PdNiSi2(010) surface (Pmn21, orthorhombic), 5.4 Å thick
functional: WC
density of states N(E) averaged over approximately EF ± 0.2 eV: 0.727 states/eV per atom

Ta2CS(11-20) surface (R-3m, rhombohedral), 8.1 Å thick
functional: DFT-PBE
remark: doubtful: it includes the strain energy of another functional's geometry
specific surface energy: 2.05 J/m^2

AlSb(110) surface (F-43m, cubic), 8.7 Å thick
functional: DFT-r2SCAN
specific surface energy: 0.65 J/m^2

Si2CGe(100) surface (Pmn21, orthorhombic), 4.9 Å thick
functional: DFT-PBEsol
specific surface energy: 1.12 J/m^2

HgZn2SeTe2(11-20) surface (P3m1, trigonal), 6.4 Å thick
functional: DFT-PBEsol
valence band maximum below the vacuum level: 5.26 eV

Co4SiGe3 (R3, rhombohedral), Sb_Si, 1 in every 4 substituted
functional: DFT-PBE
unit-cell edge length a: 6.551 angstrom
lattice constant c: 8.003 angstrom
average nearest-neighbor distance at the 13-coordinate dopant site: 2.732 angstrom
per-atom volume change ΔV/V0: 2.795 %

L12 Fe3Ga (Pm-3m), Zn substituting for Ga, 12.5% Zn
functional: DFT-PBEsol
density of states N(E) averaged over approximately EF ± 0.4 eV: 0.673 states/eV per atom
spin polarization around the Fermi energy: -20.78 %
total magnetic moment per cell: 55.01 μ_B
largest local spin magnetic moment μ_spin: 2.323 μ_B

W3MoO12 (P4, tetragonal), N_O (site 4 of 6), 4.17% N doping
functional: DFT-r2SCAN
calculated largest energy gap near the Fermi level: 0.593 eV
calculated ε(lowest unoccupied) − ε(highest occupied): 0.000 eV